DFT results

Q: What does HSE06-D3(BJ)//r²SCAN+rVV10 give for the etch step (*O)Si(OH)3 + H2O(g) + H2O(g) → *OH + H2O(g) + Si(OH)4(g) (H2O breaking the last Si-O back bond, with a second H2O as the proton's relay; once the site has reacted with 2 H2O) on a-SiO2 (4.1 OH/nm²) (at the Si that starts bonded to O at 1.61, O at 1.61, O at 1.63 and O at 1.65 Å, whose 1.63 Å bond breaks, 1.45 nm² cell) (remark: not checked against measurements; one patch of a glass that a learned potential made; one site of one small amorphous model; the surface is metastable, as it has a lower form)?
A: The energy of co-adsorption of both molecules prior to reaction (exothermic negative) is -1.34 eV, the net energy change from isolated reactants to isolated products is 0.74 eV, the energy of the adsorbed products relative to the separated reactants is -0.82 eV and the combined desorption energy of the two volatile products is 1.56 eV.

Task: estimate the r²SCAN+rVV10 result for the etch step *TiCl2 + *O + HF(g) + HF(g) → *TiCl2-F + *O-H + HF(g) (HF splitting its H-F bond over TiCl2 and O, with a second HF as the proton's relay) on chlorinated rutile TiO2(110) (2.6 terminal Cl/nm², 2.6 bridging Cl/nm²) (at a site where one Ti atom starts bonded to O at 1.83, O at 1.84, O at 1.96, O at 2.01, Cl at 2.47, Cl at 2.50 Å, 1.15 nm² cell) (remark: not checked against measurements; includes the strain of a crowded layer; sensitive to the slab's thickness).
Answer: E_ads of both molecules together before reaction (negative if bound) -1.98 eV

Task: estimate the HSE06-D3(BJ)//r²SCAN+rVV10 with a CCSD(T) cluster correction result for the etch step (*N)SiF3 + HF(g) + H2O(g) → *NH + H2O(g) + SiF4(g) (HF breaking the last Si-N back bond, with H2O as the proton's relay; once the site has reacted with 2 HF; the site also has a dative bond to *NH2) on amorphous Si3N4 functionalized with NH2 (4.3/nm²) and NH (4.3/nm²) (at the Si that starts bonded to F at 1.61, F at 1.61, F at 1.63, N at 1.72 and N at 2.15 Å, whose 1.72 Å bond breaks, 1.16 nm² cell) (remark: not checked against measurements; one patch of a glass that a learned potential made; one site of one small amorphous model; the surface is metastable, as it has a lower form).
Answer: energy of co-adsorption of both molecules prior to reaction (exothermic negative) -0.97 eV

Q: What does RPBE//r²SCAN+rVV10 give for the etch step (*O)(*Si)(*SiH)SiF + HF(g) + H2O(g) → (*O)(*SiH)SiF2 + *SiH + H2O(g) (HF breaking the Si-Si back bond, with H2O as the proton's relay; O inserted in one of its back bonds) on Si(100)-(2×1), with one H on each dimer atom (1.18 nm² cell) (remark: not checked against measurements)?
A: The energy of co-adsorption of both molecules prior to reaction (exothermic negative) is -0.16 eV, the net energy change from isolated reactants to isolated products is -1.02 eV, the energy of the adsorbed products relative to the separated reactants is -0.95 eV and the desorption energy of the gas-phase product is -0.06 eV.

Q: What does RPBE//r²SCAN+rVV10 give for the etch step (*Ge)(*GeH)(*Si)Si(OH) + HF(g) + HF(g) → (*GeH)(*Si)SiF(OH) + *GeH + HF(g) (HF breaking the Si-Ge back bond, with a second HF as the proton's relay) on OH/H-terminated Si0.5Ge0.5(100) (OH on Si and H on Ge in each dimer, alternating sides of the row) (at the Si that starts bonded to O at 1.66, Si at 2.36, Ge at 2.39 and Ge at 2.47 Å, whose 2.39 Å bond breaks, 1.22 nm² cell) (remark: not checked against measurements; one random arrangement of the alloy)?
A: The energy of co-adsorption of both molecules prior to reaction (exothermic negative) is -0.69 eV, the net energy change from isolated reactants to isolated products is -0.08 eV, the net energy change from separated reactants to separated products at the best site located is -0.19 eV, the energy of the adsorbed products relative to the separated reactants is -0.27 eV and the desorption energy of the gas-phase product is 0.19 eV.

Task: estimate the RPBE//r²SCAN+rVV10 result for the etch step *ZrF4 + *O + HF(g) + HF(g) → *ZrF4-F + *O-H + HF(g) (HF splitting its H-F bond over ZrF4 and O, with a second HF as the proton's relay) on fluorinated monoclinic ZrO2(-111), with 18.0 F per nm² (at a site with one Zr that starts bonded to O at 1.97, O at 1.99, O at 2.24, F at 2.02, F at 2.07, F at 2.16 and F at 2.36 Å, 1.33 nm² cell) (remark: not checked against measurements; the surface is metastable, as it has a lower form).
Answer: energy of co-adsorption of both molecules prior to reaction (exothermic negative) -0.21 eV, net energy change from isolated reactants to isolated products 1.28 eV, energy of the adsorbed products relative to the separated reactants 1.17 eV and desorption energy of the gas-phase product 0.12 eV

Task: estimate the rev-vdW-DF2//r²SCAN+rVV10 result for the etch step (*C)3Si(OH) + HF(g) + HF(g) → (*C)3SiF + HF(g) + H2O(g) (HF replacing OH, with a second HF as the proton's relay) on 4H-SiC(0001), with one OH on each top Si atom (0.98 nm² cell) (remark: not checked against measurements; on the hexagonally stacked one of this polytype's two terraces).
Answer: E_ads of both molecules together before reaction (negative if bound) -0.95 eV, energy of reaction between the separated reactants and the separated products -0.14 eV, reaction energy before product desorption, relative to the separated reactants -1.15 eV and desorption energy (E_des) of both product molecules 1.01 eV

Q: What does HSE06-D3(BJ)//r²SCAN+rVV10 give for the etch step *Ga + *OH + HF(g) + HF(g) → *Ga-F + HF(g) + H2O(g) (HF turning OH into H2O, with a second HF as the proton's relay) on GaAs(110), with one OH on each top Ga and one H on each top As (1.35 nm² cell) (remark: not checked against measurements; the surface is metastable, as it has a lower form)?
A: The E_ads of both molecules together before reaction (negative if bound) is -1.37 eV, the energy of reaction between the separated reactants and the separated products is -0.35 eV, the reaction energy before product desorption, relative to the separated reactants is -1.42 eV and the desorption energy (E_des) of both product molecules is 1.07 eV.

Q: What does r²SCAN+rVV10 give for the etch step *Hf + *OH + HF(g) + NH3(g) → *Hf-F + H2O(g) + NH3(g) (HF turning OH into H2O, with NH3 as the proton's relay) on aminated monoclinic HfO2(001) with bridging NH2 and OH densities of 3.8 and 3.8 nm⁻² (1.06 nm² cell) (remark: not checked against measurements; the surface is metastable, as it has a lower form)?
A: The E_ads of both molecules together before reaction (negative if bound) is -1.84 eV.

Task: estimate the RPBE//r²SCAN+rVV10 result for the etch step (*NH)(*O)SiF2 + HF(g) + HF(g) → (*O)SiF3···*NH2 + HF(g) (HF adding across the Si-N back bond, with a second HF as the proton's relay; once the site has reacted with 1 HF) on amorphous Si2N2O with 1.7 NH2, 3.4 OH and 3.4 NH per nm² (at the Si that starts bonded to F at 1.58, F at 1.60, O at 1.62 and N at 1.68 Å, 1.18 nm² cell) (remark: not checked against measurements; one patch of a glass that a learned potential made; one site of one small amorphous model; the surface is metastable, as it has a lower form).
Answer: energy of co-adsorption of both molecules prior to reaction (exothermic negative) -0.58 eV and net energy change from separated reactants to separated products at the best site located 0.04 eV

Task: estimate the r²SCAN+rVV10 result for the etch step *In + *PH + HCl(g) + H2O(g) → *In-Cl + *PH-H + H2O(g) (HCl splitting its H-Cl bond over In and PH, with H2O as the proton's relay) on InP(100)-(2×2), ending in P dimers with one H each (1.39 nm² cell) (remark: not checked against measurements).
Answer: E_ads of both molecules together before reaction (negative if bound) -0.94 eV, energy of reaction between the separated reactants and the separated products -1.05 eV, reaction energy before product desorption, relative to the separated reactants -1.23 eV and E_des of the gaseous product 0.18 eV

Task: estimate the ωB97M-V//r²SCAN+rVV10 result for the etch step *Ga + *OH + HCl(g) + H2O(g) → *Ga-Cl + H2O(g) + H2O(g) (HCl turning OH into H2O, with H2O as the proton's relay, with its Cl going to Ga) on amorphous InGaZnO4 with 6.9 OH per nm² (1.16 nm² cell) (remark: not checked against measurements; one patch of a glass that a learned potential made; the surface is metastable, as it has a lower form).
Answer: E_ads of both molecules together before reaction (negative if bound) -0.96 eV, energy of reaction between the separated reactants and the separated products -0.78 eV, minimum ΔE_rxn over the sites sampled (separated reactants → separated products) -0.82 eV, reaction energy before product desorption, relative to the separated reactants -1.82 eV and desorption energy (E_des) of both product molecules 1.04 eV

Task: estimate the RPBE//r²SCAN+rVV10 result for the etch step (*Ge)(*GeH)2GeH + HF(g) + H2O(g) → (*Ge)(*GeH)GeHF + *GeH2 + H2O(g) (HF breaking the Ge-Ge chain bond, with H2O as the proton's relay) on Ge(110), with one H on each top Ge atom (1.36 nm² cell) (remark: not checked against measurements).
Answer: energy of co-adsorption of both molecules prior to reaction (exothermic negative) -0.27 eV, net energy change from isolated reactants to isolated products 1.00 eV, energy of the adsorbed products relative to the separated reactants 0.96 eV and desorption energy of the gas-phase product 0.04 eV